First-principles data

Crystal, Symmetry, System, Method, Remark, Result
wurtzite AlN, P63mc, "Ge on Al's site next to a vacancy of N, net spin 1 μB at charge -1 and 0 μB at charge -2, in a metastable form at charge -1", HSE06, one charge is never the lowest (negative U); such energies were too low in their lab check, vertical emission energy if radiative (electron capture at charge -1) 0.43 eV; vertical photoionization energy (electron release from charge -2) 2.35 eV; vertical emission energy if radiative (hole capture at charge -2) 3.25 eV; vertical photoionization energy (hole release from charge -1) 5.16 eV
diamond cubic silicon, -, "substitutional Pt next to an O interstitial (Pt_Si–O_i), net spin 0 μB at charge 0 and 1 μB at charge -1", HSE06, such energies were too low in their lab check, vertical emission energy if radiative (electron capture at charge 0) 0.10 eV; vertical photoionization energy (electron release from charge -1) 0.33 eV; vertical emission energy if radiative (hole capture at charge -1) 0.81 eV; vertical photoionization energy (hole release from charge 0) 1.04 eV
alpha-gallium nitride, -, "Ca at the Ga position next to Cd at the Ga position (CaGa–CdGa), net spin 1 μB at charge -1 and 0 μB at charge -2, in a metastable form at charge -2", HSE06, the pair isn't bound at some charges; such energies were too low in their lab check, vertical emission energy if radiative (electron capture at charge -1) 1.31 eV; vertical photoionization energy (electron release from charge -2) 2.37 eV; vertical emission energy if radiative (hole capture at charge -2) 0.84 eV; vertical photoionization energy (hole release from charge -1) 1.90 eV
α-Al2O3, R-3c, "Hg on Al's site, net spin 1 μB at charge 0 and 0 μB at charge -1", HSE06, such energies were too low in their lab check, vertical emission energy if radiative (electron capture at charge 0) 5.02 eV; vertical photoionization energy (electron release from charge -1) 7.35 eV; vertical emission energy if radiative (hole capture at charge -1) 0.76 eV; vertical photoionization energy (hole release from charge 0) 3.10 eV
monoclinic HfO2, P21/c, "vacancy of O next to interstitial H, on the O site with 4 Hf neighbours at a mean 2.20 Å, net spin 1 μB at charge 0 and 0 μB at charge -1, in a metastable form at charge 0", HISS, one charge is never the lowest (negative U); the host also self-traps holes; such values missed their lab check, vertical emission energy if radiative (hole capture at charge -1) 3.77 eV
zinc-blende SiGe, F-43m, "Au on Si's site, an ordered alloy, net spin 2 μB at charge +1 and 1 μB at charge 0", r²SCAN, the spin is unsure; a lower electronic state was found; such energies were too low in their lab check, vertical emission energy if radiative (electron capture at charge +1) 0.67 eV; vertical photoionization energy (hole release from charge +1) 0.10 eV
rutile (titanium dioxide), -, "Pt at the Ti position (PtTi), net spin 1 μB at charge -1 and 0 μB at charge -2", DD-r2SCAN, the spin is unsure; depends on the cell's size; the host also self-traps holes; such values missed their lab check, vertical emission energy if radiative (hole capture at charge -2) 2.71 eV
3C-SiC, F-43m, "interstitial Si, net spin 0 μB at charge +4 and 1 μB at charge +3", r²SCAN, depends on the cell's size; such energies were too low in their lab check, vertical emission energy if radiative (electron capture at charge +4) 0.62 eV; vertical photoionization energy (electron release from charge +3) 0.88 eV; vertical emission energy if radiative (hole capture at charge +3) 0.84 eV; vertical photoionization energy (hole release from charge +4) 1.11 eV
baddeleyite (zirconia), -, "Ni at the Zr position (NiZr), net spin 2 μB at charge +2 and 1 μB at charge +1, in a metastable form at charge +2", HSE06, the same atoms are lower as another defect; such energies were too low in their lab check, vertical emission energy if radiative (electron capture at charge +2) 3.78 eV
hexagonal lanthanum oxide, P-3m1, "C at the O position (CO), net spin 0 μB at charge +6 and 1 μB at charge +5, in a metastable form at charge +5", HSE06, it has rearranged away from the named sites; one charge is never the lowest (negative U); an unsure charge correction; such energies were too low in their lab check, vertical emission energy if radiative (electron capture at charge +6) 0.63 eV; vertical photoionization energy (electron release from charge +5) 2.93 eV
zinc blende aluminum arsenide, F-43m, "As vacancy (VAs), net spin 1 μB at charge 0 and 0 μB at charge -1", HISS, one charge is never the lowest (negative U); such values missed their lab check, vertical emission energy if radiative (electron capture at charge 0) 0.24 eV; vertical photoionization energy (electron release from charge -1) 1.45 eV; vertical emission energy if radiative (hole capture at charge -1) 0.92 eV; vertical photoionization energy (hole release from charge 0) 2.14 eV
cubic diamond (carbon), -, "C self-interstitial next to a H interstitial (C_i–H_i), net spin 1 μB at charge 0 and 0 μB at charge -1", HISS, such values missed their lab check, vertical emission energy if radiative (electron capture at charge 0) 1.14 eV; vertical photoionization energy (electron release from charge -1) 1.27 eV; vertical emission energy if radiative (hole capture at charge -1) 4.75 eV; vertical photoionization energy (hole release from charge 0) 4.88 eV
ordered Hf0.5Zr0.5O2, Pc, "N at the O position (NO), on the O site with 2 Hf + 1 Zr neighbours at a mean 2.11 Å, net spin 1 μB at charge 0 and 0 μB at charge -1, in a metastable form at charge -1", HSE06, one charge is never the lowest (negative U); such energies were too low in their lab check, vertical emission energy if radiative (electron capture at charge 0) 2.12 eV; vertical photoionization energy (electron release from charge -1) 4.57 eV
InGaZnO4 (IGZO), P2/m, "Sn at the Ga position next to an In vacancy (SnGa–VIn), with its cations ordered, on the In site with 6 O neighbours at a mean 2.19 Å, net spin 1 μB at charge -1 and 0 μB at charge -2", DD-r2SCAN, the same atoms are lower as another defect; such values missed their lab check, vertical emission energy if radiative (electron capture at charge -1) 0.89 eV; vertical photoionization energy (electron release from charge -2) 3.35 eV; vertical emission energy if radiative (hole capture at charge -2) 0.73 eV; vertical photoionization energy (hole release from charge -1) 3.20 eV
tetragonal rutile tin dioxide, -, "Ca at the Sn position (CaSn), net spin 3 μB at charge +1 and 2 μB at charge 0", HISS, the spin is unsure; such values missed their lab check, vertical emission energy if radiative (electron capture at charge +1) 1.71 eV; vertical photoionization energy (hole release from charge +1) 2.34 eV
beta-silicon nitride, P63/m, "C at the N position next to a N vacancy (CN–VN), on the N site with 3 Si neighbours at a mean 1.73 Å and the N site with 3 Si neighbours at a mean 1.74 Å, net spin 0 μB at charge +2 and 1 μB at charge +1, in a metastable form at charge +1", HISS, one charge is never the lowest (negative U); such values missed their lab check, vertical emission energy if radiative (electron capture at charge +2) 2.49 eV; vertical photoionization energy (electron release from charge +1) 6.40 eV; vertical emission energy if radiative (hole capture at charge +1) 0.22 eV; vertical photoionization energy (hole release from charge +2) 4.13 eV